Computed values

## bare Ru(0001), pentakis(dimethylamido)tantalum adsorbed on a full inhibitor layer of bis(dimethylamino)dimethylsilane (bound by SiMe2(NMe2)2 → SiC6H17N2* + ½ H2; 1.9 per nm²), less one molecule per cell,, 1.57 nm² cell
rev-vdW-DF2//r²SCAN+rVV10 results
remark: not checked against measurements
molecular adsorption energy (negative if bound): -1.04 eV

## thermal ALD of Rh on Rh(111) using Rh(EtCp)(COD) followed by H2O2, doses: 10 Pa for 2 s then 100 Pa for 10 s, with 5 s purges, cod: 1,5-cyclooctadiene
a mean-field microkinetic model on r²SCAN+rVV10//rev-vdW-DF2 (worse than guessing on published processes) results
remark: this model missed its lab check; the model has no sink for the precursor's carbon, so any that stays limits growth; the slab's lower magnetic state isn't used
lowest temperature of the ALD window (scanned from 50 to 400 °C): 275 °C